transition-state theory on rev-vdW-DF2//r²SCAN+rVV10 run on hydroxylated α-Al2O3(0001) with 15.3 bridging OH/nm², reaction O-H* + Co(iPr-amd)2 → O-Co(iPr-amd)* + HiPr-amd (first ligand exchange; iPr-amd = N,N'-diisopropylacetamidinato), lateral cell area of 1.37 nm² (remark: r2SCAN+rVV10 missed its lab check on barriers; crowded by its periodic images; the products lie above the transition state) finished: log10 of the rate constant in s⁻¹ from the adsorbed state at 100 °C = 5.9, log10 of the rate constant in s⁻¹ from the adsorbed state at 200 °C = 7.4, log10 of the rate constant in s⁻¹ from the adsorbed state at 300 °C = 8.3, log10 of the rate constant in s⁻¹ from the adsorbed state at 400 °C = 9.0
transition-state theory on HSE06-D3(BJ)//r²SCAN+rVV10 with a ωB97M-V cluster correction run on amorphous SiO2 with a surface OH density of 4.1 nm⁻², reaction O-H* + MgCp2 → O-Mg(C5H5)* + CpH (first ligand exchange), lateral cell size 1.45 nm² (remark: r2SCAN+rVV10 missed its lab check on barriers; a higher saddle may lie on the way; one patch of a glass that a learned potential made; the reference surface relaxed to a lower form) finished: log10 of the rate constant (s⁻¹) for reaction from the adsorbed state at 100 °C = 11.3, log10 of the rate constant (s⁻¹) for reaction from the adsorbed state at 200 °C = 11.8, log10 of the rate constant (s⁻¹) for reaction from the adsorbed state at 300 °C = 12.1
transition-state theory on r²SCAN+rVV10 run on bare bixbyite Y2O3(111), ligand transfer O* + PCl3 → O-PCl2* + Cl*, which hands Cl to a top Y atom (originally bonded to 5 O), 1.94 nm² cell (remark: not checked against measurements; a barrierless path may exist; a lower path may exist; the ligand ends on another atom) finished: log10 of the rate constant (s⁻¹) from the adsorbed state at 150 °C = 10.9, log10 of the rate constant (s⁻¹) from the adsorbed state at 250 °C = 11.2, log10 of the rate constant (s⁻¹) from the adsorbed state at 350 °C = 11.5
transition-state theory on HSE06-D3(BJ)//r²SCAN+rVV10 with a ωB97M-V cluster correction run on otherwise H-covered Ge(110), reaction I* + H* → HI(g) (recombinative desorption) at two bonded surface atoms (Ge-I and Ge-H), 1.36 nm² cell (remark: r2SCAN+rVV10 missed its lab check on barriers; the products lie above the transition state) finished: log10 of the rate constant in s⁻¹ at 300 °C = -4.8, log10 of the rate constant in s⁻¹ at 400 °C = -2.1, log10 of the rate constant in s⁻¹ at 500 °C = -0.1
transition-state theory on rev-vdW-DF2//r²SCAN+rVV10 run on clean Si(001) 2×1, reaction GeH3Cl(g) → GeH3* + Cl* (dissociative adsorption; the two halves go to facing atoms of two dimer rows) at whichever two nearby dimer atoms give the lowest path (bare Si and bare Si), lateral cell area of 2.36 nm² (remark: r2SCAN+rVV10 missed its lab check on barriers; a state with two lone dangling bonds may have a lower, spin-polarized form; the saddle may be that of another motion) finished: log10 of the rate constant in s⁻¹ from the adsorbed state at 1000 °C = 11.5
transition-state theory on rev-vdW-DF2//r²SCAN+rVV10 run on amorphous HfO2 with a surface OH density of 6.7 nm⁻², reaction O-AlMeCl* + H2O → O-AlCl(OH)* + CH4 (co-reactant's ligand exchange; following O-H* + AlMe2Cl → O-AlMeCl* + CH4; the grafted Al is bonded to one O and one OH of the surface), lateral cell size 1.19 nm² (remark: r2SCAN+rVV10 missed its lab check on barriers; one patch of a glass that a learned potential made; the barrier may be largely the molecule's release from another site) finished: log10 of the rate constant (s⁻¹) for reaction from the adsorbed state at 300 °C = 4.4, log10 of the rate constant (s⁻¹) for reaction from the adsorbed state at 400 °C = 5.5
transition-state theory on rev-vdW-DF2//r²SCAN+rVV10 run on (0001)-oriented β-Si3N4 covered by NH2 and NH species at respective areal densities of 6.0 and 6.0 per nm², etch step (*N)HfF3 + HF(g) + H2O(g) → *NH + HfF4(g) + H2O(g) (HF breaking the last Hf-N back bond, with H2O as the proton's relay; once the site has reacted with 2 HF; Hf in place of the reacting Si atom; the site also has a dative bond to *NH2), 1.50 nm² slab model (remark: r2SCAN+rVV10 missed its lab check on barriers; a higher saddle may lie on the way; the products lie above the transition state) finished: log10 of the rate constant in s⁻¹ for reaction from the adsorbed state at 25 °C = -5.8, log10 of the rate constant in s⁻¹ for reaction from the adsorbed state at 250 °C = 1.9, log10 of the rate constant in s⁻¹ for reaction from the adsorbed state at 600 °C = 5.9
transition-state theory on RPBE//r²SCAN+rVV10 run on unpassivated Pt(111) surface, reaction CoCp(CO)2 → Co(C5H5)(CO)* + CO* (dissociative adsorption), lateral cell area of 1.07 nm² (remark: r2SCAN+rVV10 missed its lab check on barriers; a structure isn't fully relaxed; its electronic state is in doubt) finished: log10 of the rate constant in s⁻¹ from the adsorbed state at 100 °C = 8.2, log10 of the rate constant in s⁻¹ from the adsorbed state at 200 °C = 9.2, log10 of the rate constant in s⁻¹ from the adsorbed state at 300 °C = 9.9, log10 of the rate constant in s⁻¹ from the adsorbed state at 400 °C = 10.3